Computed values

Ag6AuZn2 [C2/m], 197Au Mössbauer spectrum by DFT (r2SCAN) => quadrupole splitting (Au) -0.84 mm/s, field gradient Vzz (Au) -7.88 ×10²¹ V/m², field gradient's asymmetry (Au) 0.24
LaMgIrGe<sub>2</sub> [I-4m2], 193Ir Mössbauer effect by DFT (r2SCAN) => quadrupole splitting (Ir) -0.33 mm/s, field gradient Vzz (Ir) -2.15 ×10²¹ V/m², field gradient's asymmetry (Ir) 0.00